First-principles data

formula; space group; functional; bulk modulus B0 [GPa]; lab value
ilmenite-type MgGeO3; R-3; DFT-LDA; 191; bulk modulus = 195 GPa (ilmenite, diamond-anvil powder XRD)
scandium gallium aluminum nitride (ScGa2Al3N6); Cm; PET-MAD-S 1.6 (machine-learned potential); 187; -
copper indium aluminum oxide (Cu2InAlO4); P-3m1; MACE-MPA-0 (machine-learned potential); 130; -
rock-salt lead monoselenide; Fm-3m; SevenNet-0 (machine-learned potential); 41; bulk modulus = 54.1 GPa (298 K)